Computed values

Formula	Case	Theory	Remark	Average Bader charge on the bonded Ge neighbours prior to recoil [e]
initially bare Ge(100), with buckled dimers (p(2×2)), then modified (added Br: 6.3 per nm²)	recoil ejection of Br from the surface, kick along the outward normal to the Br atom, which has 1 Br-Ge bond to the surface and is outermost, 1.28 nm² cell at 0 K	DFT-r2SCAN	Bader's method divides the host's own bonds unreliably	0.39